First-principles data

Crystal  Symmetry  Theory  Result  observed
Ca2YO3  No. 71  r²SCAN  mass density 4.39 g/cm3; signed distance to the hull of all other phases (positive above) 97 meV atom⁻¹; cohesive energy (E_coh) 5.93 eV/atom; DOS(E_F) 0.23 per eV per atom  -
ordered Hf0.75Ti0.25N  No. 166  r²SCAN  mass density 11.95 g/cm3; signed distance to the hull of all other phases (positive above) 43 meV atom⁻¹; cohesive energy (E_coh) 7.25 eV/atom; DOS(E_F) 0.32 per eV per atom  -
Ti6AlSi  P-6m2  r²SCAN  mass density 4.44 g/cm3; signed distance to the hull of all other phases (positive above) 34 meV atom⁻¹; cohesive energy (E_coh) 4.93 eV/atom; DOS(E_F) 0.61 per eV per atom  -
Sc3MgIn2  C2/m  r²SCAN  mass density 4.81 g/cm3; signed distance to the hull of all other phases (positive above) 25 meV atom⁻¹; cohesive energy (E_coh) 3.52 eV/atom; DOS(E_F) 0.68 per eV per atom  -
Hf2Ti2N3  No. 12  PBEsol  mass density 9.93 g/cm3; signed distance to the hull of all other phases (positive above) 1 meV atom⁻¹; DOS(E_F) 0.44 per eV per atom  -
Y2Fe2C3  No. 12  r²SCAN  mass density 5.86 g/cm3; signed distance to the hull of all other phases (positive above) 103 meV atom⁻¹; cohesive energy (E_coh) 6.00 eV/atom; DOS(E_F) 0.40 per eV per atom  -
Mo2Si  No. 140  r²SCAN  mass density 8.44 g/cm3; signed distance to the hull of all other phases (positive above) 61 meV atom⁻¹; cohesive energy (E_coh) 5.62 eV/atom; DOS(E_F) 0.72 per eV per atom  -
Zr2Mn3Ni  No. 166  r²SCAN  mass density 7.04 g/cm3; signed distance to the hull of all other phases (positive above) 0 meV atom⁻¹; cohesive energy (E_coh) 4.53 eV/atom; DOS(E_F) 0.55 per eV per atom  -
HfPd2Al5  No. 139  r²SCAN  mass density 7.01 g/cm3; signed distance to the hull of all other phases (positive above) 8 meV atom⁻¹; cohesive energy (E_coh) 4.75 eV/atom; DOS(E_F) 0.19 per eV per atom  -
La3Mg7Ga4  No. 12  r²SCAN  mass density 4.30 g/cm3; signed distance to the hull of all other phases (positive above) 19 meV atom⁻¹; cohesive energy (E_coh) 2.92 eV/atom; DOS(E_F) 0.41 per eV per atom  -
ZrCuSiP  No. 129  r²SCAN  mass density 5.83 g/cm3; signed distance to the hull of all other phases (positive above) 18 meV atom⁻¹; cohesive energy (E_coh) 5.20 eV/atom; DOS(E_F) 0.14 per eV per atom  -
ordered W0.875Mo0.125  No. 229  r²SCAN  mass density 18.06 g/cm3; signed distance to the hull of all other phases (positive above) 8 meV atom⁻¹; cohesive energy (E_coh) 7.67 eV/atom; DOS(E_F) 0.38 per eV per atom  -
Y3CrC3  Cmcm  r²SCAN  mass density 5.18 g/cm3; signed distance to the hull of all other phases (positive above) -13 meV atom⁻¹; cohesive energy (E_coh) 5.95 eV/atom; DOS(E_F) 0.32 per eV per atom  -
Be2Ge2SbP3  C2  r²SCAN  mass density 4.07 g/cm3; signed distance to the hull of all other phases (positive above) 57 meV atom⁻¹; cohesive energy (E_coh) 3.71 eV/atom  -
gamma-lead(II) orthovanadate  -  r²SCAN  mass density 7.49 g/cm3; signed distance to the hull of all other phases (positive above) 22 meV atom⁻¹; cohesive energy (E_coh) 5.17 eV/atom  -
TiNiSi-type MnNiGe  -  r²SCAN  mass density 7.83 g/cm3; cohesive energy (E_coh) 4.24 eV/atom; DOS(E_F) 0.451 per eV per atom  -
Hf3Si2  No. 127  r²SCAN  mass density 10.96 g/cm3; signed distance to the hull of all other phases (positive above) -21 meV atom⁻¹; cohesive energy (E_coh) 6.53 eV/atom; DOS(E_F) 0.64 per eV per atom  density 10.92 g/cm³ (U3Si2 type)
YSc3O6  No. 206  r²SCAN  mass density 4.21 g/cm3; signed distance to the hull of all other phases (positive above) 33 meV atom⁻¹; cohesive energy (E_coh) 7.15 eV/atom  -
YTe2  No. 129  r2SCAN+rVV10  mass density 6.59 g/cm3; signed distance to the hull of all other phases (positive above) 40 meV atom⁻¹; cohesive energy (E_coh) 4.49 eV/atom; DOS(E_F) 0.16 per eV per atom  -
Co3InSn2  No. 191  PBEsol  mass density 8.87 g/cm3; signed distance to the hull of all other phases (positive above) 19 meV atom⁻¹; DOS(E_F) 1.05 per eV per atom  -
fcc aluminium  -  r²SCAN  mass density 2.82 g/cm3; signed distance to the hull of all other phases (positive above) 1 meV atom⁻¹; cohesive energy (E_coh) 3.59 eV/atom; DOS(E_F) 0.37 per eV per atom  density 2.7 g/cm³ (cubic, 293 K), cohesive energy 326.4 kJ/mol (enthalpy of atomisation)
ZnAlSbTe  No. 160  r²SCAN  mass density 4.88 g/cm3; signed distance to the hull of all other phases (positive above) 9 meV atom⁻¹; cohesive energy (E_coh) 2.88 eV/atom  -
ZrCuSi2  No. 129  r²SCAN  mass density 5.66 g/cm3; signed distance to the hull of all other phases (positive above) 23 meV atom⁻¹; cohesive energy (E_coh) 5.27 eV/atom; DOS(E_F) 0.36 per eV per atom  -
Bi2GeO5  Cmc21  r²SCAN  mass density 8.09 g/cm3; signed distance to the hull of all other phases (positive above) 9 meV atom⁻¹; cohesive energy (E_coh) 4.36 eV/atom  -
BaMg5Tl2  No. 71  r²SCAN  mass density 5.02 g/cm3; signed distance to the hull of all other phases (positive above) 8 meV atom⁻¹; cohesive energy (E_coh) 2.06 eV/atom; DOS(E_F) 0.36 per eV per atom  -
TiIrGe  No. 62  r²SCAN  mass density 11.37 g/cm3; signed distance to the hull of all other phases (positive above) -74 meV atom⁻¹; cohesive energy (E_coh) 6.01 eV/atom; DOS(E_F) 0.77 per eV per atom  -
CaFe2O4-type monocalcium gallate  -  r²SCAN  mass density 5.63 g/cm3; signed distance to the hull of all other phases (positive above) 8 meV atom⁻¹; cohesive energy (E_coh) 5.18 eV/atom  -
CdAlBiTe  No. 160  r²SCAN  mass density 5.89 g/cm3; signed distance to the hull of all other phases (positive above) 2 meV atom⁻¹; cohesive energy (E_coh) 2.59 eV/atom  -
GaGeSe  No. 166  r2SCAN+rVV10  mass density 5.09 g/cm3; signed distance to the hull of all other phases (positive above) 8 meV atom⁻¹; cohesive energy (E_coh) 3.71 eV/atom  -
hcp Y  P63/mmc  r²SCAN  mass density 4.38 g/cm3; signed distance to the hull of all other phases (positive above) 0 meV atom⁻¹; cohesive energy (E_coh) 4.12 eV/atom; DOS(E_F) 0.86 per eV per atom  density 4475 kg/m³ (hexagonal), cohesive energy 424.7 kJ/mol (sublimation enthalpy at 298 K)
La4SnSb2  No. 122  r²SCAN  mass density 6.53 g/cm3; signed distance to the hull of all other phases (positive above) 5 meV atom⁻¹; cohesive energy (E_coh) 4.64 eV/atom; DOS(E_F) 1.02 per eV per atom  -
Ni7PtSi8  No. 2  r²SCAN  mass density 6.99 g/cm3; signed distance to the hull of all other phases (positive above) 6 meV atom⁻¹; cohesive energy (E_coh) 5.22 eV/atom; DOS(E_F) 0.27 per eV per atom  -